DFT results

When SnGaTi4 [#187] is calculated with TM, the DOS near E_F (about ±0.2 eV) is 0.986 states/eV per atom.
When the (10-10) surface of Sr2Cu3Al6 [P-62m] (20.1 Å film) is calculated with PBEsol, the work function φ is 3.05 eV.